crystal & space group & case & theory & remark & result \\
\hline
Ge3Si5 & Cm & neutral Ge vacancy (next to 1 Ge and 3 Si), 32-atom cell, Ge-rich & PBEsol & doubtful: it includes the strain energy of another functional's geometry & formation energy 2.56 eV \\
PtAl2(100) surface & I4/mcm & d_slab = 15.2 Å & r2SCAN & - & density of states within about 0.2 eV of the Fermi level 0.392 states/eV per atom \\